OH-terminated amorphous SiO2 (4.1 OH nm⁻²), etch step (*O)2SiCl2 + HCl(g) → (*O)SiCl3 + *OH (HCl breaking the Si-O back bond; once the site has reacted with 1 HCl), 1.45 nm² slab cell, reaction at the Si with starting bonds of 1.60 and 1.61 Å to O and 2.03 and 2.04 Å to Cl, of which the 1.61 Å one is cleaved by r²SCAN+rVV10 (remark: one patch of a glass that a learned potential made; one site of one small amorphous model; the surface is metastable, as it has a lower form; charges from the smooth valence density) -> Bader charge of the reacting Si atom at the transition state 3.01 e, Bader charge of the reacting O atom at the transition state -1.55 e, Bader charge of the reacting Cl atom at the transition state -0.64 e, Bader charge of the reacting H atom at the transition state 0.61 e
(Dy, Ta) co-doped anatase TiO2 (1 Dy_Ti + 1 Ta_Ti in 8 f.u.), relaxed to zero stress, lowest-energy configuration sampled, SG P1, axes as in ideal anatase, a ≤ b by DFT (PBEsol) (remark: the same calculation in PBEsol on the r2SCAN+rVV10 structure missed its lab check) -> optical permittivity along a 6.14, optical permittivity along b 5.94, optical permittivity along c 5.45